Calculated properties

Task: estimate the G0W0@ωB97X-D3(BJ)//ωB97X-D3(BJ) result for gaseous InCpCl2 (name: dichloro(cyclopentadienyl)indium) (remark: not checked against measurements).
Answer: binding energy of occupied level 2 counted down from the HOMO, degenerate levels counted once 11.4 eV, binding energy of occupied level 3 counted down from the HOMO, degenerate levels counted once 11.9 eV, binding energy of occupied level 4 counted down from the HOMO, degenerate levels counted once 12.3 eV, binding energy of occupied level 5 counted down from the HOMO, degenerate levels counted once 13.1 eV, binding energy of occupied level 6 counted down from the HOMO, degenerate levels counted once 13.6 eV and binding energy of occupied level 7 counted down from the HOMO, degenerate levels counted once 14.2 eV

Q: What does G0W0@ωB97X-D3(BJ)//ωB97X-D3(BJ) give for gaseous Sn(NCO)4 (name: tetrakis(isocyanato)tin) (remark: not checked against measurements)?
A: The binding energy of occupied level 2 counted down from the HOMO, degenerate levels counted once is 12.2 eV, the binding energy of occupied level 3 counted down from the HOMO, degenerate levels counted once is 12.5 eV, the binding energy of occupied level 4 counted down from the HOMO, degenerate levels counted once is 16.5 eV, the binding energy of occupied level 5 counted down from the HOMO, degenerate levels counted once is 16.6 eV, the binding energy of occupied level 6 counted down from the HOMO, degenerate levels counted once is 17.5 eV and the binding energy of occupied level 7 counted down from the HOMO, degenerate levels counted once is 18.0 eV.

Q: What does G0W0@ωB97X-D3(BJ)//ωB97X-D3(BJ) give for gaseous InFI2 (name: fluorodiiodoindium) (remark: not checked against measurements)?
A: The binding energy of occupied level 2 counted down from the HOMO, degenerate levels counted once is 10.5 eV, the binding energy of occupied level 3 counted down from the HOMO, degenerate levels counted once is 10.8 eV, the binding energy of occupied level 4 counted down from the HOMO, degenerate levels counted once is 11.4 eV, the binding energy of occupied level 5 counted down from the HOMO, degenerate levels counted once is 12.9 eV, the binding energy of occupied level 6 counted down from the HOMO, degenerate levels counted once is 13.8 eV and the binding energy of occupied level 7 counted down from the HOMO, degenerate levels counted once is 15.2 eV.

Q: What does G0W0@ωB97X-D3(BJ)//ωB97X-D3(BJ) give for gaseous SnCl3(acac) (name: (acetylacetonato)trichlorotin) (remark: not checked against measurements)?
A: The binding energy of occupied level 2 counted down from the HOMO, degenerate levels counted once is 11.0 eV, the binding energy of occupied level 3 counted down from the HOMO, degenerate levels counted once is 11.1 eV, the binding energy of occupied level 4 counted down from the HOMO, degenerate levels counted once is 11.2 eV, the binding energy of occupied level 5 counted down from the HOMO, degenerate levels counted once is 11.6 eV, the binding energy of occupied level 6 counted down from the HOMO, degenerate levels counted once is 11.8 eV and the binding energy of occupied level 7 counted down from the HOMO, degenerate levels counted once is 11.9 eV.